Simulation summary

| compound | case | method | remark | CTL (-1/-2) referenced to the valence band edge, cell volume changed hydrostatically by -1.5% [eV] | CTL (-1/-2) referenced to the valence band edge, cell volume changed hydrostatically by +1.5% [eV] | (-1/-2) charge transition level above the VBM at -2% biaxial strain in the (001) plane [eV] | (-1/-2) charge transition level above the VBM at +2% biaxial strain in the (001) plane [eV] | CTL (-1/-2) from the valence band edge at -1% strain, [100] uniaxial loading, most favourable orientation [eV] | CTL (-1/-2) from the valence band edge at +1% strain, [100] uniaxial loading, most favourable orientation [eV] |
|---|---|---|---|---|---|---|---|---|---|
| sapphire (Al₂O₃) | Ge-vacancy pair (Ge_Al–Va_Al), ground-state structure at each charge state q | hybrid DFT (HSE06) | the supercell may bias an open shell's anisotropy; not checked against measurements | 1.588 | 1.557 | 1.550 | 1.400 | 1.578 | 1.552 |